{"formula": "amorphous mixed oxide of indium, gallium and zinc in the atomic proportions 5:1:3", "case": "In atom (bonded to 5 O; 2.84 Å from the defect) at an O vacancy holding one H (charge +1; as H on metal; the missing O was bonded to 3 In and 1 Zn; nearest metals Zn at 1.9 Å, In at 2.1 Å, In at 2.2 Å, In at 2.8 Å and Zn at 3.0 Å)", "xc": "LAK on r²SCAN geometries", "remark": "such values missed their lab check, which had only other elements; a learned potential made the glass", "C_Q(¹¹⁵In) [MHz]": -330}
{"formula": "amorphous In-Zn-O with In:Zn = 1:1", "case": "In atom (bonded to 6 O; 3.96 Å from the defect) at interstitial H (charge +1; as a hydroxyl; nearest metals In at 2.6 Å, In at 2.6 Å, In at 2.8 Å, Zn at 2.9 Å and Zn at 3.1 Å)", "xc": "LAK on r²SCAN geometries", "remark": "such values missed their lab check, which had only other elements; a learned potential made the glass", "C_Q(¹¹⁵In) [MHz]": -195}